Computed values

Heusler Co2FeSi, Zn atom occupying a Fe lattice site, substitution level 1/8
functional: HSE
average DOS within approximately ±0.4 eV of the Fermi level: 0.124 states/eV per atom
spin polarization around the Fermi energy: 82.55 %
total magnetic moment per cell: 42 μ_B
largest local magnetic moment (spin contribution): 3.263 μ_B

WPd3 (space group I4/mmm), Li substituting for Pd (site 2 of 2), 16.7% Li
functional: DFT-LDA
average DOS within approximately ±0.4 eV of the Fermi level: 0.713 states/eV per atom